First-principles data

With PBEsol, we obtain for the Lu adatom on Si-terminated CrB-type LuSi(110) (ideal cut, lowest-energy termination) (remark: not checked against measurements; uses lower magnetic states in which it wasn't relaxed) an effective formation energy (against the bulk, stoichiometric crystal at 300 °C) of 0.28 eV.
Calculations on the La vacancy at the Si-terminated LaSi₂(001) surface (ThSi₂ structure) (most stable termination, unreconstructed) with PBEsol (remark: not checked against measurements; its lowest form is 2 × Si vacancy plus Si on La's site plus Si adatom; this ideal face wouldn't be stable in equilibrium) yield an effective formation energy (against the bulk, stoichiometric crystal at 300 °C) of -1.24 eV.
With RPBE, we obtain for the Si adatom on Si/Ti-terminated FeB-type TiSi(001) (ideal cut, lowest-energy termination) (remark: not checked against measurements; this ideal face wouldn't be stable in equilibrium) an effective formation energy (against the bulk, stoichiometric crystal at 300 °C) of 0.00 eV.
With PBEsol, we obtain for the Zr vacancy on the Al/Zr-terminated (111) surface of CrB-type ZrAl (most stable termination, unreconstructed) (remark: not checked against measurements; its lowest form is Al vacancy plus Al on Zr's site) an effective formation energy (against the bulk, stoichiometric crystal at 300 °C) of 0.77 eV.